- AlAs2GaPt10 (I4/mmm): SCAN N(E) within ~0.4 eV of E_F 0.230 states/eV per atom
- Ag3GeS4 (Pmn21): MS2 N(E) within ~0.4 eV of E_F 0.597 states/eV per atom
- Co2Ni3Pt5Cu6 (P1), P1 order with 47% unlike pairs: PBEsol N(E) within ~0.4 eV of E_F 1.008 states/eV per atom, spin polarization ratio near the Fermi energy -37.10 %, maximum atom-resolved spin moment 1.803 μ_B, relative energy taking the P1 atomic ordering with 59% unlike-species pairs as zero 23.38 meV per atom
- Sc7Ni2Te2 (Imm2), +3% uniaxial strain along [100], other dimensions held: HSE06 N(E) within ~0.4 eV of E_F 0.606 states/eV per atom, strain energy E_s 7.960 meV per atom, uniaxial tensile stress (negative in compression) 3.794 GPa